SrFe4As12 (Im-3): calculated and measured properties

Band gap: calculated: r2SCAN 0.00 eV | experiment: 0 eV (filled skutterudite, a metal, no gap)